Computed values

crystal, space group, system, method, remark, result
alpha-quartz GeO2, -, "Hf_Ge defect, charge +1, spin 1/2, about C1 symmetry, nucleus: Ge with 4 O at 1.72 to 1.74 Å, 4.33 Å from the atom with the most spin", DD-PBE0 on HSE06 geometries, -, Voronoi atomic spin population ρ 0.000 electrons
α-Al2O3, "R-3c, #167", "Hf_Al-Hf_Al, charge -1, spin 1/2, about Ci symmetry, nucleus: Hf with 6 O at 2.07 to 2.21 Å, part of the defect and with the most spin, mean of 2 alike", DD-PBE0 on HSE06 geometries, -, Voronoi atomic spin population ρ 0.315 electrons
zinc-blende GaAs, F-43m, "Na on Ga's site, charge -1, spin 1/2, about C3v symmetry, nucleus: Ga with 4 As at 2.44 to 2.45 Å, 5.84 Å from the atom with the most spin, mean of 3 alike", PBEsol on HSE06 geometries, -, Voronoi atomic spin population ρ 0.011 electrons
rutile SnO2, "P42/mnm, #136", "Sb_Sn-Zn_Sn, charge 0, spin 1/2, about Cs symmetry, nucleus: Sn with 6 O at 1.99 to 2.16 Å, 2.16 Å from the atom with the most spin", PBEsol on HSE06 geometries, -, Voronoi atomic spin population ρ -0.006 electrons
α-quartz SiO2, "P3221, #154", "Sn_Si-Cu_i, charge 0, spin 1/2, about C1 symmetry, nucleus: O with 1 Si at 1.61 Å, 1 Cu at 1.97 Å and 1 Sn at 2.10 Å, 2.1 Å from the atom with the most spin", r2SCAN on HSE06 geometries, this charge is never the stable one, Voronoi atomic spin population ρ 0.009 electrons
GaN, -, "Fe_Ga-F_i, charge -1, spin 5/2, about Cs symmetry, nucleus: Fe with 1 F at 1.95 Å and 4 N at 1.98 to 2.06 Å, part of the defect and with the most spin", r2SCAN on HSE06 geometries, -, Voronoi atomic spin population ρ 4.026 electrons
hexagonal La2O3, -, "Ge_La-Si_La, charge +1, spin 1/2, about C1 symmetry, nucleus: La with 7 O at 2.33 to 2.76 Å, 3.44 Å from the atom with the most spin, mean of 2 alike", DD-PBE0 on HSE06 geometries, this charge is never the stable one, Voronoi atomic spin population ρ 0.003 electrons
Si, -, "Au_Si-Na_i, charge -1, spin 1/2, about C1 symmetry, nucleus: Au with 4 Si at 2.33 to 2.50 Å and 1 Na at 2.57 Å, part of the defect, 2.5 Å from the atom with the most spin", r2SCAN on HSE06 geometries, -, Voronoi atomic spin population ρ 0.179 electrons
4H-SiC, -, "Re_Si defect, 4H polytype, charge +2, spin 1/2, on the quasi-cubic site of Si, about C1 symmetry, nucleus: C with 3 Si at 1.92 to 1.94 Å and 1 Re at 1.94 Å, 1.94 Å from the atom with the most spin", r2SCAN on HSE06 geometries, -, Voronoi atomic spin population ρ 0.028 electrons
monoclinic HfO2, P21/c, "Sn on Hf's site next to interstitial O, charge -1, spin 1/2, about C1 symmetry, nucleus: Sn with 7 O at 2.03 to 2.29 Å, part of the defect, 3.62 Å from the atom with the most spin", PBEsol on HSE06 geometries, this charge is never the stable one, Voronoi atomic spin population ρ 0.000 electrons
AlN, -, "Ti_Al-H_i, charge -1, spin 1/2, about Cs symmetry, nucleus: Al with 4 N at 1.83 to 1.91 Å, 3.17 Å from the atom with the most spin, mean of 2 alike", DD-PBE0 on HSE06 geometries, -, Voronoi atomic spin population ρ 0.005 electrons
beta-Si3N4, -, "Re_Si defect, charge +2, spin 1/2, about Cs symmetry, nucleus: Si with 4 N at 1.70 to 1.80 Å, 3.09 Å from the atom with the most spin, mean of 2 alike", PBEsol on HSE06 geometries, -, Voronoi atomic spin population ρ 0.011 electrons
Ge, -, "Mn_i defect, at the measured lattice, charge +1, spin 2, about C3v symmetry, nucleus: Ge with 4 Ge at 2.44 to 2.45 Å, 6.32 Å from the atom with the most spin, mean of 6 alike", HSE06, -, Voronoi atomic spin population ρ -0.003 electrons; l = 0 projected spin population in the atom's PAW sphere -0.001 electrons
monoclinic ZrO2, -, "Al_Zr-La_Zr, charge -1, spin 1/2, about C1 symmetry, nucleus: La with 7 O at 2.24 to 2.52 Å, part of the defect, 2.5 Å from the atom with the most spin", PBEsol on HSE06 geometries, this charge is never the stable one, Voronoi atomic spin population ρ 0.016 electrons
ZrHfO4, "Pc, #7", "C_O-Si_Hf, polar orthorhombic phase, Hf and Zr in alternate (001) planes, charge +1, spin 1/2, on the O site with 2 Hf and 1 Zr at a mean 2.11 Å, about C1 symmetry, nucleus: Hf with 7 O at 2.09 to 2.24 Å, 3.11 Å from the atom with the most spin", r2SCAN on HSE06 geometries, -, Voronoi atomic spin population ρ 0.009 electrons
zinc-blende SiGe, F-43m, "Cd on Si's site, an ordered alloy, charge 0, spin 1, about C3v symmetry, nucleus: Si with 4 Ge at 2.38 to 2.41 Å, 2.38 Å from the atom with the most spin, mean of 6 alike", HSE06, the ground state is unsure; probably depends on the cell's size, Voronoi atomic spin population ρ 0.035 electrons; p contribution to the site's PAW-sphere spin magnetisation 0.011 electrons; d-projected spin magnetization within the atom's PAW sphere 0.003 electrons